Gd$_5$Lu$_3$O$_{12}$ in I2$_1$2$_1$2$_1$, orthorhombic by r2SCAN => average second-order on-site IFC of Gd atoms 249 N/m, average second-order on-site IFC of Lu atoms 228 N/m, average second-order on-site IFC of O atoms 160 N/m
Ga$_4$BiAs$_3$ in Amm2, orthorhombic by r²SCAN+rVV10 => average second-order on-site IFC of Ga atoms 139 N/m, average second-order on-site IFC of Bi atoms 178 N/m, average second-order on-site IFC of As atoms 160 N/m
K$_6$MnTe$_4$ in P6$_3$mc, hexagonal by r²SCAN+rVV10 => average second-order on-site IFC of K atoms 27 N/m, average second-order on-site IFC of Mn atoms 80 N/m, average second-order on-site IFC of Te atoms 56 N/m
Sr3P6O6N8 in P-3 by r2SCAN => average second-order on-site IFC of Sr atoms 78 N/m, average second-order on-site IFC of P atoms 862 N/m, average second-order on-site IFC of O atoms 322 N/m, average second-order on-site IFC of N atoms 477 N/m